DFT results

| crystal | case | functional | remark | result |
|---|---|---|---|---|
| amorphous HfO₂ with a surface OH density of 6.7 nm⁻² | surface O atom (bonded to H and Hf, and to Hf of the adsorbate; accepting an H bond from O; 1.7 Å below the adsorbate-free surface's top heavy atom) beside the adsorbed product of the step O-Hf(C5H5)(NMe2)2* + H2O → O-Hf(C5H5)(NMe2)(OH)* + HNMe2 (earlier: HfCp(NMe2)3 binds at O-H and loses NMe2 as HNMe2), adsorbed at an areal density of 0.84/nm² | r2SCAN on r2SCAN+rVV10 geometries | one small patch, and a learned potential made the glass; the product may have lower forms | ground-state q_Bader(O) -1.32 e; Bader charge on core-ionised O, counting the hole's positive charge -0.83 e |
| GaMe3 adsorbed on α-cristobalite SiO2(101) with 4.9 Si-H per nm² | coverage 0.61 × 10¹⁴ cm⁻², molecular state | r2SCAN+rVV10 | - | min. nonbonded d(Ga···O), Ga in adsorbate, O in surface 2.67 Å; largest Δr(Ga–C) upon adsorption 0.013 Å |